{"formula": "Ru/o-ZrO₂/Ru stack in short circuit ((111)-oriented Pca2_1 film, (0001)-oriented metal)", "case": "6 cation planes thick, hcp Ru strained to fit the film, abrupt single-domain model, polarization counted from cubic fluorite, with 1/2 O removed and 1/2 N added for each outermost cation at its top interface, polarized toward the top interface, planes counted from the interface that the polarization points away from", "xc": "r²SCAN+rVV10", "remark": "not checked against measurements", "out-of-plane polar cation-anion offset in cation plane 1 [Å]": 0.14, "out-of-plane polar cation-anion offset in cation plane 2 [Å]": 0.17, "out-of-plane polar cation-anion offset in cation plane 3 [Å]": 0.16, "out-of-plane polar cation-anion offset in cation plane 4 [Å]": 0.16, "out-of-plane polar cation-anion offset in cation plane 5 [Å]": 0.16}
{"formula": "NiSi₂/AlN/NiSi₂ stack in short circuit ((0001)-oriented wurtzite film, Ni-terminated (001) electrodes)", "case": "8 cation planes thick, fluorite-type NiSi2 strained to fit the film, abrupt single-domain model, polarized from bottom to top, with one N vacancy in the outermost layer at the top interface, one per 75 Å², neutral cell, planes counted from the interface that the polarization points away from", "xc": "r²SCAN+rVV10", "remark": "not checked against measurements; an electrode reconstructed", "out-of-plane polar cation-anion offset in cation plane 1 [Å]": 0.54, "out-of-plane polar cation-anion offset in cation plane 2 [Å]": 0.57, "out-of-plane polar cation-anion offset in cation plane 3 [Å]": 0.57, "out-of-plane polar cation-anion offset in cation plane 4 [Å]": 0.57, "out-of-plane polar cation-anion offset in cation plane 5 [Å]": 0.57, "out-of-plane polar cation-anion offset in cation plane 6 [Å]": 0.57}
{"formula": "a shorted capacitor of polar (Pca21) Hf0.5Zr0.5O2 (111) between Rh(111) electrodes", "case": "6 cation planes thick, ordered alloy, fcc Rh strained to fit the film, abrupt single-domain model, polarization counted from cubic fluorite, with 1/2 N added for each outermost cation at its top interface, polarized away from the top interface, planes counted from the interface that the polarization points away from", "xc": "r²SCAN+rVV10", "remark": "not checked against measurements", "out-of-plane polar cation-anion offset in cation plane 1 [Å]": 0.14, "out-of-plane polar cation-anion offset in cation plane 2 [Å]": 0.14, "out-of-plane polar cation-anion offset in cation plane 3 [Å]": 0.15, "out-of-plane polar cation-anion offset in cation plane 4 [Å]": 0.15, "out-of-plane polar cation-anion offset in cation plane 5 [Å]": 0.14, "out-of-plane polar cation-anion offset in cation plane 6 [Å]": 0.20}
{"formula": "TiN/Al₀.₆₇Sc₀.₃₃N/TiN stack in short circuit ((0001)-oriented wurtzite film, Ti-terminated (111) electrodes)", "case": "8 cation planes thick, ordered alloy with zigzag chains of the rarer cation, rock-salt TiN strained to fit the film, abrupt single-domain model, polarized from bottom to top, with one added H atom in the layer of cation plane 5 from the bottom, one per 55 Å², neutral cell, planes counted from the interface that the polarization points away from", "xc": "r²SCAN+rVV10", "remark": "not checked against measurements; the electrode is strained by up to 5.6%", "out-of-plane polar cation-anion offset in cation plane 1 [Å]": 0.59, "out-of-plane polar cation-anion offset in cation plane 2 [Å]": 0.48, "out-of-plane polar cation-anion offset in cation plane 3 [Å]": 0.47, "out-of-plane polar cation-anion offset in cation plane 4 [Å]": 0.48, "out-of-plane polar cation-anion offset in cation plane 5 [Å]": 0.57, "out-of-plane polar cation-anion offset in cation plane 6 [Å]": 0.59}
{"formula": "a shorted capacitor of polar (Pca21) HfO2 (111) between Ru(0001) electrodes", "case": "6 cation planes thick, hcp Ru strained to fit the film, abrupt single-domain model, polarization counted from cubic fluorite, with 1/2 F added for each outermost cation at its top interface, polarized toward the top interface, planes counted from the interface that the polarization points away from", "xc": "r²SCAN+rVV10", "remark": "not checked against measurements", "out-of-plane polar cation-anion offset in cation plane 1 [Å]": 0.16, "out-of-plane polar cation-anion offset in cation plane 2 [Å]": 0.19, "out-of-plane polar cation-anion offset in cation plane 3 [Å]": 0.18, "out-of-plane polar cation-anion offset in cation plane 4 [Å]": 0.18, "out-of-plane polar cation-anion offset in cation plane 5 [Å]": 0.18, "out-of-plane polar cation-anion offset in cation plane 6 [Å]": 0.20}
{"formula": "RhAl(110)/wz-AlN(0001)/RhAl(110) stack in short circuit", "case": "8 cation planes thick, CsCl-type RhAl strained to fit the film, abrupt single-domain model, polarized from bottom to top, with one N moved from the film's outermost layer into the electrode at the bottom interface, one per 83 Å², neutral cell, planes counted from the interface that the polarization points away from", "xc": "r²SCAN+rVV10", "remark": "not checked against measurements; the electrode is strained by up to 6.4%; an electrode reconstructed", "out-of-plane polar cation-anion offset in cation plane 1 [Å]": 0.54, "out-of-plane polar cation-anion offset in cation plane 2 [Å]": 0.58, "out-of-plane polar cation-anion offset in cation plane 3 [Å]": 0.59, "out-of-plane polar cation-anion offset in cation plane 4 [Å]": 0.59, "out-of-plane polar cation-anion offset in cation plane 5 [Å]": 0.59, "out-of-plane polar cation-anion offset in cation plane 6 [Å]": 0.59}
{"formula": "FE Hf₀.₅Zr₀.₅O₂(111) (Pca2_1) between (111)-oriented platinum plates with no voltage across them", "case": "6 cation planes thick, ordered alloy, fcc Pt strained to fit the film, abrupt single-domain model, polarization counted from cubic fluorite, with Nb in place of all the outermost cations and 1/2 O added for each outermost cation at its top interface, polarized toward the top interface, planes counted from the interface that the polarization points away from", "xc": "r²SCAN+rVV10", "remark": "not checked against measurements; an electrode reconstructed; the film became distorted at an interface", "out-of-plane polar cation-anion offset in cation plane 1 [Å]": 0.12, "out-of-plane polar cation-anion offset in cation plane 2 [Å]": 0.17, "out-of-plane polar cation-anion offset in cation plane 3 [Å]": 0.16, "out-of-plane polar cation-anion offset in cation plane 4 [Å]": 0.17, "out-of-plane polar cation-anion offset in cation plane 5 [Å]": 0.18, "out-of-plane polar cation-anion offset in cation plane 6 [Å]": 0.41}